| formula | symmetry | case | theory | remark | result |
|---|---|---|---|---|---|
| H interstitial in amorphous In-La-O (In:La = 5:1) | - | - | r²SCAN | a learned potential made the glass; probably too shallow; leaves out levels buried in the valence band | inter-site standard deviation of the occupied Kohn-Sham eigenvalue of H, charge -1 0.26 eV |
| amorphous SrTiO3 | - | reaction Ti-O + H2 → Ti-H + H-O of one molecule with one Ti-O bond, at one 1.84 Å bond picked for a low product, with the attacked Ti bonded to 5 O, and the leaving O to 1 Ti and 4 Sr at angles of 89°, 95°, 105° and 159° to the bond | rev-vdW-DF2 on r2SCAN+rVV10 geometries | the same calculation in r2SCAN+rVV10 missed its lab check on reaction energies; a learned potential made the glass; other bonds change too; the search is unsure in glasses with a metal; reducing the cations instead may be far more favourable; the attacked bond doesn't fully break | energy of reaction from the separated gas molecule and glass, negative when energetically favored 0.27 eV |
| amorphous hydrogenated silicon carbide (a-SiC:H) containing 42 at.% hydrogen (Si40C44H60 model) | - | reaction Si-C + H2S → Si-SH + H-C of one molecule with one Si-C bond, one 1.88-Å bond chosen as typical, the Si under attack bonded to 4 C, the departing C to 2 H and 2 Si at 107°, 108° and 111° to that bond, molecule next to it, not yet reacted | r2SCAN+rVV10 | the glass is a bond-switching model | distance between the attacked Si and the leaving C 1.88 Å; r(Si_attacked–S_molecule) 4.78 Å; d(S_molecule–H_transferred) 1.34 Å; separation between the departing carbon and the hydrogen being transferred 4.88 Å |
| amorphous InGaZnO_x (In/Ga/Zn molar ratio 2/1/2) | - | O atom (bonded to 2 In and 1 Ga; 3.44 Å from the defect) at interstitial H (charge -1; as H on metal; nearest metals Zn at 1.6 Å, Ga at 1.8 Å, In at 2.8 Å, In at 3.1 Å and In at 3.3 Å) | r²SCAN | such values missed their lab check; a learned potential made the glass; usually not the lowest form at this charge | oxygen-17 quadrupolar coupling C_Q 5.80 MHz; ηQ 0.28 |
| rutile TiO2 codoped with 1 Zn_Ti and 2 Ta_Ti per 16 f.u. | - | lowest-energy configuration found, relaxed to zero stress, space group Cm | r2SCAN+rVV10 | not checked against measurements; the rutile cell can't hold a distortion that may lower it | maximum deviation of oxygen from its ideal crystallographic position 0.12 Å |
| amorphous In-Ga oxide (In:Ga = 1:5) | - | Ga atom (bonded to 4 O; 3.74 Å from the defect) at interstitial H (charge +1; as a hydroxyl; nearest metals Ga at 2.3 Å, Ga at 2.5 Å, Ga at 2.6 Å, Ga at 3.0 Å and Ga at 3.2 Å) | LAK on r2SCAN geometries | such values missed their lab check; a learned potential made the glass | ⁷¹Ga QCC (C_Q) 23.6 MHz |
| encounter complex in the gas-phase protolytic reaction of CoCl2 with HCOOH yielding Co(HCOO)Cl and HCl | - | quartet spin state | r2SCAN-D4//ωB97X-D3(BJ) | not checked against measurements | ΔH(298 K) relative to separated reactants -105.1 kJ mol⁻¹ |
| In dangling bond (backed by two P and one O) with Si in place of the In near the interface of Al2O3 on In-terminated InP(001) | - | InP side, 0.4 Å from interface 1, i.e. the upper (001) face of InP with cation termination meeting Al2O3 | r²SCAN | one site in one model; the same calculation in HSE06 missed its lab check | trap energy ET − EV for the +1/0 transition, with respect to the InP valence band 0.65 eV |
| surface reaction Si2H6* + Br* ⟶ SiH3SiH2* + HBr* over Si-terminated NbSi2(10-12) with 6.5 nm⁻² of preadsorbed Br | - | simulation cell of 1.53 nm² in the surface plane | harmonic transition-state theory on optB88-vdW//rev-vdW-DF2 | the same calculation in rev-vdW-DF2 missed its lab check on clean surfaces' barriers; the surface itself rearranges; an adsorbed state may be short-lived; the barrier may be too high, as the path starts above the reactants' lowest state; the layer rearranges into a higher form than its reference, and a lower one may exist | log10 of the forward reaction rate per site in s⁻¹ at unit coverages and 200 °C -11.3; log10 of the forward reaction rate per site in s⁻¹ at unit coverages and 300 °C -7.3; log10 of the forward reaction rate per site in s⁻¹ at unit coverages and 400 °C -4.5 |
| acidic Hf–N hydrolysis of HfF3-NHHf(OH)3 (oxidized Hf nitride surface cluster) with H3O⁺(aq) | - | hydrolysis in 1 M etchant with 3 extra explicit solvent waters | r2SCAN-D4/SMD//B3LYP-D4 | this method missed its lab check; includes the metal's uptake of water; the metal may hold too few waters; forms with a further bridge, which can be much lower, were left out | ΔG(separated reactants → reactant complex) at 25 °C -204.5 kJ mol⁻¹; Gibbs free energy of activation for Hf–N bond cleavage at 25 °C relative to the separated reactants -134.3 kJ mol⁻¹; Gibbs energy ΔG of the post-reactive complex relative to the reactants at infinite separation (25 °C) -250.1 kJ mol⁻¹ |
| 4H-SiC | P63mc, No. 186 | C-Cl pair (C(Si)–Cl(C)), 4H, charge state +2, S = 1/2, hexagonal Si and quasi-cubic C sites, approximately Cs symmetry | r2SCAN on HSE06 geometries | - | integrated spin density summed over all C sites 0.69 electrons; integrated spin density summed over all Cl sites 0.02 electrons; integrated spin density summed over all Si sites 0.28 electrons |
| the aqueous reaction HF + Al(OH)2(AsH2)(H2O) → AsH3 + AlF(OH)2(H2O) | - | undissociated molecules at 1 mol/L in pure water, no explicit solvent | r2SCAN-D4/SMD//B3LYP-D4 | checked against only a few measurements; the continuum hydrates HF too weakly | free-energy change ΔG from reactants to products at 25 °C -143.4 kJ mol⁻¹ |